crystal & symmetry & system & method & remark & result \\
\hline
amorphous HfO$_2$ with a surface OH density of 6.7 nm⁻² & - & surface Hf atom (bonded to 5 O, and to O of the adsorbate; 3.1 Å below the adsorbate-free surface's top heavy atom) beside reacted CO2 (turned into CHO3 (with OH from the slab, on Hf)), coverage 0.84 per nm² & r2SCAN+rVV10 & one small patch, and a learned potential made the glass; other products may be lower & smallest bond length d(Hf–O) 2.04 Å; Hf-O bond length (max) 2.18 Å; distance from surface Hf to the bonded O atom of the adsorbate 2.03 Å \\
Si vacancy near the interface of SiO2 on 4H-SiC(11-20) & - & 2.2 Å into the 4H-SiC from interface 2, at a site bonded to 4 C & TASK & one site in one model; the defect moves or rebonds away from this site; includes a wider rearrangement of the stack; the same calculation in HSE06 missed its lab check & effective correlation energy U_eff at charge state +1 1.27 eV; effective correlation energy U_eff at charge state 0 -0.09 eV; effective correlation energy U_eff at charge state -1 0.77 eV \\
aqueous cleavage of the Si-N bond of SiCl(OH)2-NHSiH3 (a cluster model of nitride with leftover Cl) by H3PO4 & - & 3 further explicit waters, etchant at 1 mol/L, associative path & ωB97M-V/SMD//B3LYP-D4 & this method missed its lab check & G(reactant complex) − G(separated reactants) at 25 °C 19.5 kJ/mol; ΔG$_{TS1}$ relative to the sum of the isolated reactants (Si–O bond making, T = 25 °C) 38.6 kJ/mol; Gibbs energy change from the separated reactants to the first intermediate (adduct) at 25 °C 15.6 kJ/mol; ΔG‡ of TS2 (2 H transfers) measured from the separated reactants at 25 °C 27.3 kJ/mol; ΔG of the second intermediate vs. separated reactants (adduct, 25 °C) 2.9 kJ/mol; free energy of the third transition state (Si-N bond breaking) with respect to the isolated reactants at 25 °C 21.1 kJ/mol \\
the reaction AlClI3* → AlClI2* + I* on Al/Ni-terminated NiAl(110) & - & - & RPBE//rev-vdW-DF2 & this method puts whole depositions too far uphill; an adsorbate has partly split; a pose with a barely broken bond is lower & reaction energy with each species adsorbed separately -0.24 eV \\
monoclinic ZrO2 & P21/c & N on O's site next to interstitial H, charge 0, on the O site with 3 Zr at 2.05 to 2.16 Å, atom: Zr with 6 O at 2.09 to 2.23 Å, 1 N at 2.13 Å and 1 H at 2.39 Å, 2.1 Å from the defect & HSE06 ΔSCF on r2SCAN geometries & such values missed their lab check, which had only other elements & Zr 3d BE shift vs. pristine crystal -0.26 eV \\
amorphous In-Ga-Zn oxide (In:Ga:Zn = 4:1:1) & - & Ga atom (bonded to 5 O; 3.60 Å from the defect) at interstitial H (charge -1; as H on metal; nearest metals In at 1.8 Å, In at 2.1 Å, Zn at 2.2 Å, Zn at 2.8 Å and Ga at 3.0 Å) & r2SCAN & not checked against measurements; a learned potential made the glass; the structure isn't a minimum in HSE06; usually not the lowest form at this charge; without the cell's charged background, about 0.2 eV higher per unit of positive charge; with the core hole its sign may differ & initial-state chemical shift of the Ga 1s binding energy from its mean in the defect-free film -0.06 eV; initial-state chemical shift of the Ga 1s XPS binding energy from the same atom's defect-free value -0.03 eV \\
RuAl & Pm-3m & free-standing 0.82 nm diameter [100] nanowire, 12 atoms per repeat, as Al6Ru6 & r2SCAN & magnetic here, unlike the bulk, perhaps spuriously; functionals differ widely on its moments & maximum magnetic moment per atomic site 0.85 μ_B; minimum local magnetic moment (negative if antiparallel to the largest) -0.32 μ_B; sum of local magnetic moments per 12-atom cell 1.47 μ_B \\
Si vacancy on Ni/Si-terminated δ-Ni2Si(001) & - & ideal cut, lowest-energy termination & PBEsol + transition-state theory with r2SCAN vibrations & the same calculation in r2SCAN missed its lab check on pure metals' adatoms; its lowest form is Si vacancy plus Ni vacancy plus Ni adatom; a lower form of the defect may exist; may not be converged with the cell's size; this ideal face wouldn't be stable in equilibrium & lg D$_{defect}$ (D in cm²/s, 300 °C, along [010]) -9.1 \\
H$_2$O on mono-Cl-terminated Si(100)-(2×1), both dimer atoms carrying one Cl each & - & coverage 0.85 per nm², intact & RPBE-D3//r2SCAN+rVV10 & not checked against measurements & E$_{ad}$ (negative values indicate attraction to the surface) -0.20 eV \\
GeAsSe & Pnna & C interstitial (C$_\text{i}$) & r2SCAN+rVV10 with HSE06 band edges & a lower state may be missing; such peaks were too low in GaN & luminescence band maximum for radiative capture of an electron by the defect with charge +1 1.14 eV \\
rock salt-type ZnO:Li,In (8.33% Li, 8.33% In, relative to all cations) & - & stress-free, one quasi-random Zn40Li4In4O48 cell & r2SCAN+rVV10 & - & ECN of O 5.9; mean bond length around O 2.135 Å \\
gaseous Mo(NH2) & - & name: amidomolybdenum & ωB97X-D3(BJ) & a structure keeps a stray imaginary mode & r(Mo-N) 1.971 Å \\
Al-Mo compound Al$_8$Mo$_3$ & C2/m & Mo antisite on the Al site (MoAl), the 4i Al site whose nearest neighbor is Al at 2.68 Å, cell with β = 101° & PBEsol + dilute-defect thermodynamics & not checked against measurements & effective defect formation energy in the stoichiometric compound at low temperature 1.87 eV \\
α-aluminum(III) oxide & R$\bar{3}$c & Si-vacancy pair (SiAl–VAl), charge 0, spin 1, about C1 symmetry, nucleus: Al with 6 O at 1.82 to 1.99 Å, 1.94 Å from the atom with the most spin & HSE06 & - & quadrupole coupling constant C$_Q$(²⁷Al) 3.48 MHz; η$_{EFG}$ 0.47; Voronoi spin population of the atom -0.006 electrons; integrated s spin density inside the atomic PAW sphere -0.003 electrons; local p-channel spin population (PAW-sphere projection) -0.004 electrons; atomic d spin population ρ$_d$ (PAW sphere) -0.001 electrons \\
a-SiO$_2$ with a surface Si-CH$_3$ concentration of 4.1 × 10¹⁴ cm⁻² & - & etch step (*O)2Si(CH3)2 + HF(g) + NH3(g) → (*O)2SiF(CH3) + CH4(g) + NH3(g) (HF replacing CH3, with NH3 as the proton's relay), at the Si that starts bonded to O at 1.64, O at 1.65, C at 1.84 and C at 1.85 Å, whose 1.84 Å bond breaks, 1.45 nm² cell & HSE06-D3(BJ)//r2SCAN+rVV10 with a CCSD(T) cluster correction & r2SCAN+rVV10 missed its lab check on barriers; a higher saddle may lie on the way; may include the release of crowding strain; one patch of a glass that a learned potential made; one site of one small amorphous model & activation barrier relative to the adsorbed reactants 1.62 eV; transition-state energy relative to the separated reactants 0.66 eV; E$_a$,rev (from adsorbed products) 3.01 eV \\
clean Rh(111) & - & C atom (bonded to H and 2 C, and to Rh of the surface) of intact adsorbed acetylacetone (enol), coverage 1.01 per nm² & RPBE ΔSCF on r2SCAN+rVV10 geometries & its lab check passed, but had no case like this & binding energy of the C 1s photoemission line (zero at the Fermi level, calibrated using one measured line) 284.21 eV \\
dissociation of adsorbed H$_2$ into 2 adsorbed H atoms on Ru(0001) at an EtCp coverage of 1.3 nm⁻² & - & 1.59 nm² cell & optB88-vdW//rev-vdW-DF2 & the same calculation in rev-vdW-DF2 missed its lab check on clean surfaces' barriers; the clean surface's cell may differ in width & transition-state destabilization relative to the clean surface, both energies referenced to the gas (positive = less stable) 0.03 eV \\
amorphous Si$_{44}$N$_{62}$H$_{26}$ (a model of SiN:H at 20 at.% H concentration) & - & reaction Si-H + HBr → Si-Br + H2 of one molecule with one Si-H bond, at one 1.47 Å bond picked for a low transition state, with the attacked Si bonded to 1 H and 3 N, and the leaving H to 1 Si & PBE0-D3(BJ) on r2SCAN+rVV10 geometries & the glass is a bond-switching model; the molecule splits at another bond first & theoretical band gap E$_g$ of the simulation cell (Γ point, product) 5.51 eV \\
Cu$_2$O(100) with 5.6 bridging OH per 100 Å² (model for the native oxide on copper) & - & 3-hexyne adsorbed, 1.43 nm² cell & rev-vdW-DF2//r2SCAN+rVV10 & not checked against measurements & E$_{ads}$ of the molecule (negative = bound) -0.64 eV \\
EI fragmentation of gaseous Rh(O$_2$CH) to Rh⁺ (Rh(O$_2$CH) + e⁻ → Rh⁺ + O$_2$CH + 2e⁻) & - & - & CCSD(T)//ωB97X-D3(BJ) & not checked against measurements; an atom's spin-orbit lowering may be too small & 0 K thermochemical limit for the reaction 11.26 eV \\
the aqueous cleavage of the Si-O bond of Si(OH)3-OSiH3 (a cluster model of SiO2) by H3PO4 & - & 3 further explicit waters, etchant at 1 mol/L, associative path & ωB97M-V/SMD//B3LYP-D4 & this method missed its lab check & contribution of the gas-phase electronic energy to Δ‡G at T = 25 °C -37.4 kJ/mol; contribution of implicit solvation to the free energy of activation at 25 °C 27.1 kJ/mol; contribution of the zero-point energy change to the free energy of activation at 25 °C 16.6 kJ/mol; thermal enthalpy term ΔH‡_therm of the Gibbs energy of activation at 25 °C -4.9 kJ/mol; entropy term (-TΔS) of the free energy barrier at 25 °C 68.0 kJ/mol \\
polar Pca2₁ phase of ZrO$_2$ with 18.8 cat.% Ti & - & stress-free, one quasi-random Zr26Ti6O64 cell & r2SCAN+rVV10 & - & cell volume normalized per cation site 33.18 Å^3; average anion off-centering along the polar direction, relative to the fluorite sites 0.250 Å \\
gaseous bis(ethylcyclopentadienyl)ruthenium (Ru(EtCp)2) & - & C atom (bonded to H, 2 C and Ru; the higher in binding energy of 2 such; one of 4 alike), isolated molecule & r2SCAN ΔSCF on r2SCAN+rVV10 geometries & its lab check passed, but lacked some of these elements & C 1s XPS binding energy on the vacuum scale with single-line experimental calibration 289.87 eV; shift in C 1s core ionisation energy relative to carbon attached to 4 H in CH$_4$ gas -0.98 eV; C 1s CLS in the initial-state approximation, relative to C bonded to 4 H in an isolated CH$_4$ molecule 0.80 eV; final-state relaxation contribution to the C 1s chemical shift from carbon bonded to 4 hydrogen atoms in the free CH$_4$ molecule -1.78 eV \\
clean Al(111) & - & surface Al atom (bonded to 8 Al, and to Mo of the adsorbate; 0.1 Å above the adsorbate-free surface's top heavy atom) beside the adsorbed product of the step MoCl4* → MoCl3* + Cl* (earlier: MoCl5 dissociates at its bond to Cl), coverage 0.91 per nm² & r2SCAN+rVV10 & the product may have lower forms & length of the shortest aluminum–aluminum bond 2.66 Å; upper end of the Al–Al bond-length range 2.89 Å; distance from surface Al to the bonded Mo atom of the adsorbate 2.63 Å \\